First-principles data

formula	case	functional	remark	result
aqueous reaction of the H2F3⁻ ion with B(OH)F-OSi(OH)3 (a model cluster for borosilicate glass) that breaks the B–O bond	3 additional explicit water molecules, 1 M etchant, associative mechanism	r2SCAN-D4/SMD//B3LYP-D4	this method missed its lab check; rough, as its top isn't a saddle	ΔG‡ at 25 °C (maximum rise in G from the reactants or any prior on- or off-path minimum) 40.5 kJ/mol; lg(k/s⁻¹) per bond from Eyring theory at 25 °C and c(etchant) = 1 mol/L 5.7
one Pd atom on free-standing monolayer 1H-MoS2 with two S vacancies, one in each face and as close as they can be, at 4% biaxial tension	-	RPBE on r2SCAN+rVV10 geometries	not checked against measurements; assumes that the spin changes freely; leaving the opening costs more	through-plane migration barrier across the sheet from the landing site 1.73 eV
free-standing (001) slab of monoclinic (P21/c) Hf0.5Zr0.5O2 with 6 cation layers	Hf and Zr planes in alternation, 2×1 cell, bare slab, 1 Mg substituted for Hf and 1 O vacancy per 53 Å² cell, dopants in the surface cation layer of the pre-doping lower-vacuum-level face	r2SCAN+rVV10	not checked against measurements; the k-mesh can miss a band edge	IP (face with the higher vacuum level prior to doping) 7.96 eV; ionisation potential at the surface with the lower vacuum level before doping 6.90 eV; EA at the face with the higher vacuum level prior to doping 3.75 eV; EA on the side with the lower vacuum level before dopant incorporation 2.69 eV; calculated Eg (counting any surface states) 4.21 eV
gas-phase reaction MoCp2 + Si(OH)(CH3)(OSiH3)2 → MoH(OSi(CH3)(OSiH3)2)Cp2	second reactant: a molecular model of a silanol beside a methyl; surface modeled: a low-k organosilicate	transition-state theory with Eckart tunneling on r2SCAN-D4//ωB97X-D3(BJ)	not checked against measurements; needs a change of spin, so may be far slower; another path, which needs no crossing of spins, may set the rate	log10 of the high-pressure rate constant k∞ (cm³ molecule⁻¹ s⁻¹) on the singlet potential energy surface at T = 100 °C -18.5; log10 of the high-pressure rate constant k∞ (cm³ molecule⁻¹ s⁻¹) on the singlet potential energy surface at T = 200 °C -18.3; log10 of the high-pressure rate constant k∞ (cm³ molecule⁻¹ s⁻¹) on the singlet potential energy surface at T = 300 °C -18.1; log10 of the high-pressure rate constant k∞ (cm³ molecule⁻¹ s⁻¹) on the singlet potential energy surface at T = 400 °C -17.9